Simulation summary

Formula, Case, Theory, "Indium-fluorine distance in the transition-state geometry, for the bond that forms [Å]", "Oxygen-hydrogen distance in the transition-state geometry, for the bond that forms [Å]", "Phosphorus-hydrogen distance in the transition-state geometry, for the bond that forms [Å]", F-H separation at the saddle point (bond broken in the reaction) [Å], O-H separation at the saddle point (bond broken in the reaction) [Å], Lower bound on the imaginary-mode wavenumber of the transition state [1/cm]
"InP(100)-(2×2), ending in P dimers with one H each", "etch step *In + *PH + HF(g) + H2O(g) → *In-F + *PH-H + H2O(g) (HF splitting its H-F bond over In and PH, with H2O as the proton's relay), 1.39 nm² surface cell", r2SCAN+rVV10, 2.13, 1.04, 1.77, 1.39, 1.18, 576